Simulation summary

monoclinic Sn2Ge2SeTe3 in Cm
functional: GLLB-SC
remark: doubtful
electron effective mass: 0.19 mₑ

rhombohedral Al2BaB2O7 in R32
functional: PBEsol
electron effective mass: 0.54 mₑ

triclinic Sn2Zn4SiGeN8 in P1
functional: PBE+D3
electron effective mass: 0.17 mₑ

monoclinic SnGe5C6 in Cm
functional: GFN1-xTB (tight binding)
electron effective mass: 0.43 mₑ

monoclinic Zn3Cd2MgO6 in Cm
functional: PBEsol
electron effective mass: 0.12 mₑ

La2YAlO6 in P21
functional: PBEsol
electron effective mass: 0.53 mₑ

triclinic Y3Na3Se2S4 in P-1
functional: r²SCAN
remark: doubtful
electron effective mass: 0.55 mₑ

tetragonal Al2BiLaO6 in P4/mmm
functional: PBEsol
remark: doubtful
electron effective mass: 0.46 mₑ

P-aurous bromide, 2D form, 3 layers thick
functional: LDA
electron effective mass: 0.71 mₑ

MgCdZn2O4 in I-42m
functional: PBE
electron effective mass: 0.18 mₑ

W2SeTe3 in C2/m
functional: GLLB-SC
electron effective mass: 0.47 mₑ

monoclinic HgCd2Mg2Te3Se2 in C2
functional: vdW-DF-cx
electron effective mass: 0.10 mₑ